RPBE gives the Bi monomer at an A step (square microfacet) on Ir(111) (remark: the same calculation in r2SCAN+rVV10 missed its lab check on metal adatoms) an adsorption energy at the step foot, relative to the free atom (negative = bound) of -4.526 eV.
RPBE predicts that a single W adatom at a densely packed step edge of Pd(100) (remark: the same calculation in r2SCAN+rVV10 missed its lab check on metal adatoms; the adatom is metastable, as it's lower once it enters or rearranges the surface; the slab's magnetism may be an artefact) has an adsorption energy at the step foot, relative to the free atom (negative = bound) of -6.549 eV.